Computed values

With r2SCAN+rVV10, we obtain for Br_N in h-BN a Q_Bader(Br), q = +2 of -0.58 e, a Q_Bader(Br), q = +1 of -0.56 e, a Q_Bader(Br), q = 0 of -0.53 e and a Q_Bader(Br), q = -2 of -0.60 e. With r2SCAN meta-GGA, we obtain for Br_N in α-GaN a Q_Bader(Br), q = +2 of -0.56 e.